Calculations on Hg solute in Al at 650 K with DFT (r2SCAN) yield a free energy change per solute atom on segregation from the bulk to grain boundaries of -0.409 eV, a strongest segregation energy of -0.595 eV and a solute-induced volume change ΔV per solute atom of 7.31 Å^3.
Calculations on the MgSe1−xTex (x = 0.0625)/InxGa1−xAs (x = 0.375) interface, (110) orientation, at the in-plane lattice constant of InP with HSE06+SOC (remark: this method failed a lab check: barrier for electrons) yield a conduction-band edge of the second layer above that of the first layer of -1.04 eV.
With r2SCAN+rVV10 with HSE06 band edges, we obtain for the Ag(100)/BaZrN2(001) interface (remark: this method failed a lab check: a barrier's change between two metals on one substrate) an n-type SBH of 0.842 eV and a p-type SBH of 1.14 eV.
With r2SCAN+rVV10 with HSE06 band edges, we obtain for InSe on PtSe2 (remark: this method failed a lab check: barrier for holes) a valence-band edge of the bottom layer above that of the top layer of 0.596 eV.